First-principles data

crystal; case; theory; remark; hydrogen binding energy (positive when bound, relative to the free atom) for a charge-conserving reaction at q = +1 [eV]
N_C + H near the 4H-SiC/SiO2 interface (polar faces); in the 4H-SiC, 3.9 Å away from interface 1 with SiO2, Si face (0001); r2SCAN; "one site in one model; not checked against measurements"; -0.23